Simulation summary

Compound  System  Theory  Remark  C_Q (e²qQ/h) of ¹⁷O [MHz]
amorphous InGaZnO4 of low density (5.24 g/cm³)  O atom (bonded to 2 In and 1 Zn; 3.98 Å from the defect) at an O vacancy holding one H (charge +1; as H on metal; the missing O was bonded to 2 Ga and 1 Zn; nearest metals Ga at 1.7 Å, Ga at 1.8 Å, Zn at 3.4 Å, Ga at 3.9 Å and In at 3.9 Å)  LAK on r²SCAN geometries  such values missed their lab check; a learned potential made the glass  4.83